First-principles data

Q: What does r2SCAN0 give for cementite (Fe3C)?
A: The magnetization M is 2.37 μ_B/atom.
In the lab, it shows a saturation moment per atom of 1.2 μB (cementite, 291 K, average per Fe atom at 18 C).

Task: estimate the r2SCAN result for Ba1 Co1 F4 (Cmc21) (remark: in its own antiferromagnetic order).
Answer: magnetization M 0.00 μ_B/atom

Task: estimate the rVV10 result for half-Heusler MnNiSb.
Answer: magnetization M 1.33 μ_B/atom
As measured, MnNiSb (F-43m) has a saturation moment per atom of 1.34 μB (C1b).

Q: What does r2SCAN+D3 give for Eu1 Pd2 Si2 (I4/mmm) (remark: in its own antiferromagnetic order)?
A: The magnetization M is 0.00 μ_B/atom.